[HSE06 on r²SCAN geometries] low-density a-InGaZnO₄ model with ρ = 4.75 g·cm⁻³, O atom (bonded to 1 In, 1 Ga and 2 Zn; 3.98 Å from the defect) at interstitial H (charge -1; as H on metal; nearest metals Ga at 1.7 Å, Zn at 1.8 Å, Ga at 3.1 Å, In at 3.4 Å and In at 3.5 Å) (remark: such values missed their lab check; a learned potential made the glass; usually not the lowest form at this charge): ¹⁷O QCC (C_Q) = -4.56 MHz
[transition-state theory on r²SCAN+rVV10] bare C54-phase TiSi₂(001), HfCl4 adsorbed on a full inhibitor layer of 3-hexyne (bound by hexyne → C6H9* + H*; 2.6 per nm²), 1.57 nm² supercell, gas pressure 10 Pa (remark: not checked against measurements; the slab has a lower form; with estimated vibrations): log10 θ_mol,eq (fractional, non-reactive) at 250 °C = -9.1
[rev-vdW-DF2//r²SCAN+rVV10] methylated amorphous SiO₂ with 2.8 × 10¹⁴ Si-CH₃/cm² and 1.4 × 10¹⁴ OH/cm² (SiOCH model), reaction O-H* + SiHCl3 → O-SiHCl2* + HCl, A = 1.45 nm² per cell (remark: not checked against measurements; one patch of a glass that a learned potential made; the slab may have a lower form): reaction energy from the separated reactants to the adsorbed products = -0.63 eV, energy of the separated products relative to the separated reactants = -0.42 eV, reaction energy for desorption of the gaseous product = 0.21 eV
[LAK on r²SCAN geometries] non-crystalline In-Zn oxide of metal composition In:Zn = 5:1, In atom (bonded to 6 O; 3.25 Å from the defect) at an O vacancy (charge 0; the missing O was bonded to 3 In; nearest metals In at 1.9 Å, In at 2.5 Å, In at 2.5 Å, In at 3.1 Å and In at 3.3 Å) (remark: such values missed their lab check, which had only other elements; a learned potential made the glass; it may ionize in a larger cell): ¹¹⁵In nuclear quadrupole coupling constant (C_Q) = 184 MHz
[ωB97M-V//ωB97X-D3(BJ)] product-side complex along the gas-phase abstraction path from RuCl₄ + SiH₃ to RuCl₃ + SiH₃Cl, 2S+1 = 2 (remark: not checked against measurements; a ground state's spin is unsure): enthalpy relative to the separated reactants at 298 K = -298.6 kJ mol⁻¹
[r²SCAN] an O vacancy near the interface of amorphous SiO2 on amorphous InGaZnO4, 2.2 Å into the amorphous InGaZnO4 from interface 1, total charge +1, reaction: H in the O vacancy → the vacancy + H on a nearby anion (remark: one path at one site in one model; may include a change elsewhere in the stack; the products have a lower arrangement; only H's modes are counted; not checked against measurements): zero-point energy correction to the forward activation energy, with hydrogen = -0.061 eV, zero-point vibrational energy (ZPVE) correction to the forward barrier height, deuterium case = -0.043 eV, change in reverse barrier height due to zero-point energy, H case = -0.189 eV, ZPVE correction to the reverse reaction barrier with D = -0.133 eV, ZPE correction to the reaction energy (H) = 0.128 eV, reaction-energy shift from zero-point motion for ²H = 0.090 eV
[ωB97M-V//r²SCAN+rVV10] fluorine-terminated m-HfO₂(1̄11) with a F surface density of 18.3 nm⁻², etch step *HfF5 + *O + HF(g) + H2O(g) → *HfF5-F + *O-H + H2O(g) (HF splitting its H-F bond over HfF5 and O, with H2O as the proton's relay), surface area of 1.31 nm² per cell (remark: not checked against measurements; the surface is metastable, as it has a lower form): total adsorption energy of both molecules before reaction, negative if bound = -1.77 eV
[r²SCAN+rVV10] adsorbed SnCl₄ on clean CoSi₂(111) with a Si–Co–Si triple layer as the outermost layer, molecular adsorption, coverage 0.91 nm⁻² (remark: partly dissociated, with a bond stretched by over 18%; at best metastable, as a reacted form is lower in r2SCAN+rVV10): net Bader charge of the adsorbate = -1.09 e, work function change upon adsorption = 0.22 eV
[PBEsol + Landauer transport] NiAl (CsCl-type) Σ9[11̄0](221) STGB with S on Al sites, 1.35 solute atoms/nm² (remark: the same calculation in r2SCAN missed its lab check on pure metals' clean boundaries; a lower structure may exist; may not be converged): increase in resistance-area product over the clean boundary = -0.020 fΩ m², RA = 1.05 fΩ m², mean probability of electron backscattering at the interface = 52.7 %, Landauer G/A = 0.5035 ×10¹⁵ S/m²
[r²SCAN] rhodium atom replacing aluminum at the Σ3 [11̄0](111) symmetric tilt grain boundary in RhAl of CsCl type, antisite coverage of 1 atom per 0.61 nm² (remark: not checked against measurements; the fracture surfaces are metastable): Rice-Wang change in work of separation per antisite atom, with the antisite atom left at its as-cleaved site (negative = embrittling) = 0.28 eV, change in the work of separation per area (antisite atom left where the cleavage finds it) = 0.07 J/m², free-surface segregation energy from a substitutional site in bulk RhAl (negative if bound) (antisite atom left where the cleavage finds it) = -0.22 eV
[r²SCAN-D4/SMD//B3LYP-D4 with no outer waters and a literature proton hydration energy] addition of H⁺ and Cl⁻ to neutral [PtCl(OH)₃(H₂O)₂] in water to form [PtCl₂(OH)₂(H₂O)₂] with elimination of H₂O (remark: not checked against measurements, and ωB97M-V/SMD's mean absolute error on binding constants is 8.1 log units): common logarithm of the reaction equilibrium constant at 25 °C = 12.9
[B3LYP-D4/C-PCM with no outer waters] TiF₅(OH)²⁻ (aq), singlet octahedral complex: distance from the most positive H to its bonded O atom = 0.969 Å, zero point energy EZP = 57.3 kJ mol⁻¹, co-ordination number of the titanium centre = 6
[HSE06-D3(BJ)//r²SCAN+rVV10] (111)-oriented silicon in which every top surface atom carries one F atom, etch step (*Si)SiF3 + H2O(g) → *SiH + SiF3(OH)(g) (H2O breaking the last Si-Si back bond; once the site has reacted with 2 F2), simulation cell of 1.15 nm² (remark: not checked against measurements; an adsorbed atom starts beneath the surface): reactant adsorption energy (negative if bound) = -0.31 eV
[rev-vdW-DF2//r²SCAN+rVV10] hydroxylated monoclinic ZrO2(-111), with 4.5 bridging OH per nm², H2O adsorbed on a full inhibitor layer of (dimethylamino)trimethylsilane (bound by SiMe3(NMe2) + H* → SiC3H9* + C2H7N; 3.0 per nm²), 1.33 nm² cell (remark: r2SCAN+rVV10 missed its lab check on layers' densities and losses): molecular adsorption energy (negative if bound) = -0.69 eV
[r²SCAN-D4//PBE0-D3(BJ)] gas-phase reaction [B(OMe)3]2 → 2 B(OMe)3 (remark: not checked against measurements; the dimer is a loose pair): Δ_dissH(298 K) = 23.3 kJ mol⁻¹
[rev-vdW-DF2] Hacac(ads) on Ru(101̄5), Hacac: acetylacetone (enol) (remark: this method missed its lab check on binding energies): Gibbs adsorption energy within the harmonic approximation at 200 °C and 10 Pa = -0.97 eV, Gibbs adsorption energy within the harmonic approximation at 300 °C and 10 Pa = -0.68 eV, Gibbs adsorption energy within the harmonic approximation at 400 °C and 10 Pa = -0.39 eV
[r²SCAN with spin–orbit coupling + Boltzmann transport with a constant relaxation time] Ba₂Bi (#139), structure optimized with r2SCAN (remark: the same calculation in r2SCAN missed its lab check on Hall coefficients for a constant mean free path; without dispersion, so weakly bound layers or chains may lie too far apart; the mean Hall coefficient's sign depends on the scattering that is assumed; so anisotropic that a polycrystal's value can lie far from the mean): ordinary low-field Hall coefficient RH for B ∥ a at 295 K (negative for electrons) = 5.09 ×10⁻¹⁰ m³/C, initial slope dρ_H/dB of the ordinary Hall resistivity at 295 K for B ∥ c (negative if electron-like) = -7.33 ×10⁻¹⁰ m³/C, orientation-averaged normal Hall coefficient at 295 K (low field, negative for n-type conduction) = 0.949 ×10⁻¹⁰ m³/C
[PBEsol ΔSCF on HSE06 geometries] o-Hf₀.₅Zr₀.₅O₂(100)/a-SiO₂ heterostructure, Hf atom (bonded to 7 O at 2.02 to 2.25 Å; 6.4 Å into the orthorhombic Hf0.5Zr0.5O2 from the interface) in a stack (remark: atoms' shifts narrowly missed their lab check; one small model of the interface; the alloy is an ordered stand-in; the frozen core made Hf's shifts 21% too large in test molecules): Hf 4f XPS chemical shift referenced to the mean line in the interior of the orthorhombic Hf₀.₅Zr₀.₅O₂ = 0.00 eV, initial-state part of the Hf 4f shift (relative to the mean line inside the orthorhombic Hf0.5Zr0.5O2) = 0.00 eV, final-state (screening) part of the Hf 4f shift (relative to the mean line inside the orthorhombic Hf0.5Zr0.5O2) = 0.00 eV
[HSE06 on r²SCAN+rVV10 geometries] yttrium-doped tetragonal ZrO₂ (space group P42/nmc) with Y on 6.25% of its cation sites and compensating vacancies on 1.56% of its O sites, on a (001) polar-phase template at -1% epitaxial strain, in its own energetically favored orientation, one Zr₃₀Y₂O₆₃ quasirandom configuration (remark: not checked against measurements): computed band-gap energy (counting any defect levels) = 5.65 eV
[scalar-relativistic MP2] pair of neutral Ne and Co atoms in vacuum, lowest-energy state found, with respect to the isolated atoms (remark: not checked against measurements; less sure, as one determinant describes the pair poorly): interaction energy at a separation of 1.6 Å = 2.854 eV, interaction energy at a separation of 1.8 Å = 1.301 eV
[r²SCAN+rVV10//rev-vdW-DF2] the reaction SiCl2F2* → SiCl2F* + F* on Si-terminated tetragonal WSi2(112) (remark: not checked against measurements): ΔE of reaction with adsorbates at infinite separation = -1.30 eV
[ωB97M-V//PBE0-D3(BJ)] gas-phase reaction BH2(NEtMe) → BH2(NHMe) + C2H4 (remark: not checked against measurements): enthalpy of activation at 298 K (one step) = 364.9 kJ mol⁻¹, Gibbs free energy of activation at 298 K and 1 bar (one step) = 361 kJ mol⁻¹, Gibbs free energy of activation at 500 K and 1 bar (one step) = 358 kJ mol⁻¹, Gibbs free energy of activation at 700 K and 1 bar (one step) = 354 kJ mol⁻¹
[transition-state theory on optB88-vdW//r²SCAN+rVV10] a-Si₃N₄ slab terminated by NH₂ (4.3 nm⁻²) and NH (4.3 nm⁻²), reaction Mo(CO)6 → Mo(CO)5* + CO at a full inhibitor layer of CF3COOH (bound by CF3COOH + NH2* → C2O2F3* + NH3; 3.4 per nm²), 1.16 nm² supercell, gas pressure 10 Pa (remark: not checked against measurements; from a constrained structure, not a true saddle; its edge-sharing tetrahedra may be unusually reactive; one patch of a glass that a learned potential made; the slab has a lower form; with estimated vibrations): log10 of the surface reaction rate constant relative to the adsorbed state, k in s⁻¹, T = 250 °C = -5.9
[DD-r²SCAN] 4H-silicon carbide (#186), nearest-neighbor V_Si–V_C pair, Si at the h site, C at the k site, total moment 2 μB for q = 0 and 1 μB for q = -1, metastable geometry for q = -1 (remark: the spin is unsure; such values missed their lab check): structural relaxation energy of the q = 0 state from the atomic positions of the q = -1 state = 0.34 eV, mean number of phonons emitted (Huang–Rhys factor) on relaxing in charge state 0 from the charge -1 geometry = 5.9, effective phonon energy ħΩ in charge state 0, along the 0/-1 configuration coordinate = 49 meV, structural relaxation energy of the q = -1 state from the atomic positions of the q = 0 state = 0.37 eV, mean number of phonons emitted (Huang–Rhys factor) on relaxing in charge state -1 from the charge 0 geometry = 5.7, effective phonon energy ħΩ in charge state -1, along the 0/-1 configuration coordinate = 57 meV